{"formula": "Al3Ru2", "sg": "I4/mmm", "case": "Ga_Al center (next to 9 Al and 5 Ru), doped with 6.67% gallium", "xc": "GGA-PBE", "electronic density of states near the Fermi level (within about 0.4 eV) [states/eV per atom]": 0.338}
{"formula": "AlMg", "case": "slab cut parallel to the (11-20) plane, thickness ≈ 9 Å, indexed as {110} in the underlying cubic cell, Zn substituted for the outermost Mg", "xc": "DFT-LDA", "remark": "doubtful", "electronic density of states near the Fermi level (within about 0.2 eV) [states/eV per atom]": 0.393}
{"formula": "ordered Mn2RuSi0.75Ge0.25", "sg": "P-43m", "xc": "SevenNet-l3i5 (machine-learned potential)", "volume per atom [A^3/atom]": 12.3}
{"formula": "CsBC7", "sg": "Amm2", "case": "neutral Vac_B center, 36 atoms/cell", "xc": "GGA-PBEsol", "average outward displacement of the defect's nearest neighbors [Å]": -0.030, "maximum displacement of a host atom from its unrelaxed position [Å]": 0.165}